Calculated properties

Task: estimate the DFT (PBEsol) result for Ti₂MnFeIr₂Al₂ (P4̄m2).
Answer: mean atomic volume 13.1 Å^3/atom